Task: estimate the r2SCAN result for Sn$_{3}$SeS$_{2}$ (space group No. 36).
Answer: mean atomic volume 26.8 A^3/atom

Task: estimate the anisotropic Eliashberg theory in PBEsol result for SrPdGe3 (space group I4mm).
Answer: superconducting transition temperature from anisotropic Eliashberg theory 0.6 K
In experiments on it, the superconducting temperature is 1.49 K (BaNiSn3 type, heat capacity).

Task: estimate the r2SCAN+rVV10 result for CsLi(N3)2 (space group P21/m).
Answer: mean atomic volume 17.9 A^3/atom

Task: estimate the HSE06 result for SnPb$_{4}$Se$_{5}$ (space group No. 87).
Answer: computed bandgap energy 0.41 eV

Q: What does r2SCAN give for TiAlTlO$_{4}$ (space group No. 44)?
A: The E$_{form}$ is -2.74 eV atom⁻¹.

Q: What does rev-vdW-DF2 give for WSeS (tungsten sulfoselenide) (space group No. 187)?
A: The crystal density is 8.47 g cm⁻³ and the decomposition energy (negative if stable) is 12 meV per atom.

Q: What does r2SCAN give for V$_{2}$SnBaO$_{8}$ (space group No. 12)?
A: The E$_{form}$ is -2.61 eV atom⁻¹.

Task: estimate the r2SCAN result for ZnPd$_{3}$Sb$_{8}$ (space group No. 148).
Answer: crystal density 7.96 g cm⁻³, decomposition energy (negative if stable) 64 meV per atom, cohesive energy 3.06 eV atom⁻¹ and D(E$_{F}$) 0.49 per eV per atom